| Crystal | System | Theory | Remark | Result |
|---|---|---|---|---|
| a free-standing (001) film of 12 cation layers cut from polar orthorhombic (Pca21) ZrO2 | polar axis c, with 1 × (F⁻ added on the positive face and O replaced by F on the negative face) per 27 Å² cell | r2SCAN+rVV10 | not checked against measurements | average bond distance in metal layer 7 counting from the positively polarised surface 2.149 Å; average bond distance in metal layer 8 counting from the positively polarised surface 2.149 Å; average bond distance in metal layer 9 counting from the positively polarised surface 2.149 Å; average bond distance in metal layer 10 counting from the positively polarised surface 2.149 Å; average bond distance in metal layer 11 counting from the positively polarised surface 2.149 Å; average bond distance in metal layer 12 counting from the positively polarised surface 2.101 Å |
| free-standing (011) slab of polar orthorhombic (Pca21) Hf0.5Zr0.5O2 with 8 cation layers | c as the polar axis, Hf layers alternating with Zr layers, each surface carrying 3 adsorbed NH3 per 37 Å² | r2SCAN+rVV10 | not checked against measurements | average bond distance in metal layer 7 counting from the positively polarised surface 2.134 Å; average bond distance in metal layer 8 counting from the positively polarised surface 2.157 Å |
| free-standing (011) slab of polar orthorhombic (Pca21) HfO2 with 8 cation layers | 1×2 slab, polar c axis, OH⁻ and H⁺ adsorbed on the positive and negative faces respectively, 3 of each per 74 Å² cell | r2SCAN+rVV10 | not checked against measurements; it may have no barrier to the lower form; only metastable | average bond distance in metal layer 7 counting from the positively polarised surface 2.126 Å; average bond distance in metal layer 8 counting from the positively polarised surface 2.059 Å |